{"formula": "m-ZrO2", "case": "N–Si complex (N_O–Si_Zr), charge +2, spin 1/2, on the O site with 3 Zr at a mean 2.09 Å, about C1 symmetry, nucleus: O with 3 Zr at 2.05 to 2.15 Å, 2.69 Å from the atom with the most spin", "xc": "DD-PBE0 on HSE06 geometries", "remark": "the sign means little, as η is near 1", "nuclear quadrupole coupling constant of ¹⁷O [MHz]": 0.85}
{"formula": "ordered Hf0.5Zr0.5O2", "sg": "#7", "case": "Pt dopant on a Hf site, polar orthorhombic phase, Hf and Zr in alternate (001) planes, charge +1, spin 1/2, about C1 symmetry, nucleus: O with 1 Pt at 1.92 Å, 1 Zr at 2.38 Å and 1 Hf at 2.43 Å, with the most spin", "xc": "r2SCAN on HSE06 geometries", "nuclear quadrupole coupling constant of ¹⁷O [MHz]": 8.57, "atomic spin population (Voronoi partitioning) [electrons]": 0.494}
{"formula": "α-Al2O3", "sg": "R-3c", "case": "C on O's site next to Y on Al's site, charge +3, spin 1/2, about C1 symmetry, nucleus: O with 4 Al at 1.84 to 1.96 Å, 2.52 Å from the atom with the most spin", "xc": "r2SCAN on HSE06 geometries", "remark": "the sign means little, as η is near 1", "nuclear quadrupole coupling constant of ¹⁷O [MHz]": 2.03}
{"formula": "bixbyite In2O3", "sg": "Ia-3", "case": "Rh on In's site, charge +1, spin 1/2, on the In site with 6 O at a mean 2.18 Å, about Ci symmetry, nucleus: O with 4 In at 2.11 to 2.24 Å, 4.06 Å from the atom with the most spin, mean of 2 alike", "xc": "r2SCAN on HSE06 geometries", "nuclear quadrupole coupling constant of ¹⁷O [MHz]": -1.61, "atomic spin population (Voronoi partitioning) [electrons]": 0.018}